formula  space group  system  theory  remark  result
ordered Cd0.75Hg0.25Te  Pmm2, no. 25  neutral point defect V_Te (next to 3 Cd and 1 Hg), 32-atom cell  HSE06 hybrid DFT  -  mean outward relaxation of the nearest neighbours around the defect -0.116 Å; largest displacement of a host atom 1.952 Å
NiSn3  P63/m  -  optPBE-vdW  doubtful: it includes the strain energy of another functional's geometry  ΔEf -0.01 eV per atom
Si5C3  P3m1, no. 156  neutral point defect Li_i, 32-atom cell  DFT (PBEsol)  -  D(E) averaged from about 0.4 eV below to about 0.4 eV above EF 0.174 states/eV per atom
SnGe2Te6  C2/c, no. 15  -  HSE06 hybrid DFT  -  calculated VBM–CBM gap 0.75 eV
FeCo4  I4/m  (101) surface, 7.6 Å film  WC  doubtful: it includes the strain energy of another functional's geometry  γ_surf 3.23 J m-2
MgSrH4  Cmc21, no. 36  point defect K_Sr, 25% K  r2SCAN meta-GGA  -  lattice parameter along the a axis 3.996 Å; b-axis length 13.37 Å; lattice constant c 5.582 Å; mean dopant-site bond length (CN = 10) 2.768 Å; ΔV/V (per-atom volumes) 0.259 %
delta-Ni2Al3  -  -  DFT (PBEsol)  -  mean atomic volume 13.5 Å3/atom
calcite-type YbBO3  -  neutral point defect V_Yb, 40-atom cell  r2SCAN meta-GGA  4f levels left out; 4f moments left out  calculated maximum bandgap in the neighbourhood of the Fermi energy 5.703 eV; calculated HOMO-LUMO gap 0.000 eV
Mo3TiC2N2  P-6m2, no. 187  -  rSCAN  -  D(E) averaged from about 0.4 eV below to about 0.4 eV above EF 0.509 states/eV per atom
Al6Rh5Ir  C2/m, no. 12  point defect Ge_Al (next to 2 Ir and 6 Rh), 1 in 18  r2SCAN meta-GGA  -  lattice parameter along the a axis 4.222 Å; b-axis length 12.66 Å; lattice constant c 5.964 Å; mean dopant-site bond length (CN = 8) 2.568 Å; ΔV/V (per-atom volumes) 0.321 %
ZnCa3  Cmcm, no. 63  neutral point defect B_i, 24-atom cell  AM05  -  D(E) averaged from about 0.4 eV below to about 0.4 eV above EF 1.013 states/eV per atom
Li4SSe  P4/mmm  (101) surface, 13.4 Å film  vdW-DF2  -  ionisation energy 4.87 eV
La4Si3  I-43d, no. 220  neutral point defect N_i, 28-atom cell  DFT-LDA  -  D(E) averaged from about 0.4 eV below to about 0.4 eV above EF 0.680 states/eV per atom
Li2KRbSe2  P4mm, no. 99  point defect Bi_Se (site 2 of 2), 1 in 8  r2SCAN meta-GGA  -  total spin moment per cell 1 μB; largest local magnetic moment (spin contribution) 0.388 μB
WNb3  R-3m, no. 166  (0001) slab, 3.7 Å film  DFT (PBEsol)  -  D(E) averaged from about 0.2 eV below to about 0.2 eV above EF 1.179 states/eV per atom
delafossite GaCuO2  R-3m, no. 166  point defect Ru_Ga, 14.3% Ru  SCAN+rVV10  -  total spin moment per cell 1 μB; largest local magnetic moment (spin contribution) 0.827 μB
NiTaO4  I41md  -  PBEsol+U  -  calculated VBM–CBM gap 0.60 eV
InCuAgHf  F-43m, no. 216  (110) slab, 13.8 Å film  r2SCAN meta-GGA  doubtful: the cells may differ in a second way, such as a distortion that only some of them made, so their differences needn't come from the stated change  D(E) averaged from about 0.2 eV below to about 0.2 eV above EF 0.392 states/eV per atom
LaRhP  I41md  (110) surface, 5.8 Å film  DFT (PBEsol)  -  D(E) averaged from about 0.2 eV below to about 0.2 eV above EF 0.611 states/eV per atom
Al5Ni3Pt2  P4/mmm, no. 123  -  SevenNet-0 (machine-learned potential)  -  ΔEf -0.79 eV per atom
Ir2Y2O7  Fd-3m, no. 227  -  HSE06 hybrid DFT  -  D(E) averaged from about 0.4 eV below to about 0.4 eV above EF 0.331 states/eV per atom
InZnZr2  -  thin film exposing the (100) face, about 11 Å thick ({110} on the underlying tetragonal axes)  DFT (PBEsol)  -  work function φ 3.90 eV
GaCo3Sc4  P4/mmm, no. 123  -  rMS-RPBEl  -  D(E) averaged from about 0.4 eV below to about 0.4 eV above EF 0.432 states/eV per atom; spin polarization ratio near the Fermi energy 21.44 %; largest local magnetic moment (spin contribution) 0.978 μB
Ni8SnAs2  P-1  (001) surface, 12.0 Å film  HSE06 hybrid DFT  -  D(E) averaged from about 0.2 eV below to about 0.2 eV above EF 0.442 states/eV per atom